Calculated properties

orthorhombic Ti2ZrNi4Si4 [Immm, no. 71] / r2SCAN+rVV10 / ΔE_f -0.88 eV per atom
orthorhombic ordered LaSe0.5S1.5 [Imm2, no. 44] / r2SCAN+D4 (remark: doubtful: it includes the strain energy of another functional's geometry) / ΔE_f -2.16 eV per atom
tetragonal NbNi8 [I4/mmm, no. 139] / BEEF-vdW (remark: doubtful: it includes the strain energy of another functional's geometry) / ΔE_f -0.11 eV per atom
tetragonal TaNb2Ge2 [P4/mbm, no. 127] / MS0 (remark: doubtful: it includes the strain energy of another functional's geometry) / ΔE_f -0.48 eV per atom
tetragonal La2Ni2Ag [P4/mbm, no. 127] / HSE06 (remark: doubtful: it includes the strain energy of another functional's geometry) / ΔE_f -0.31 eV per atom
orthorhombic ordered In0.2Al0.8Sb [Imm2, no. 44] / LDA / ΔE_f -0.14 eV per atom
rhombohedral LaY4Se5 [R-3m, no. 166] / r2SCAN+D3(BJ) / ΔE_f -2.12 eV per atom
Pd3PtAu2Zn2 [I4mm] / r2SCAN / ΔE_f -0.38 eV per atom